Computed values

[DFT-PBEsol] In at the [1-10] Σ19 (116) symmetric tilt grain boundary in bcc Mo, one solute atom per 0.61 nm² (remark: the same calculation in r2SCAN missed its lab check): segregation energy from a substitutional site in bulk Mo (negative if bound) (most stable site) = -1.32 eV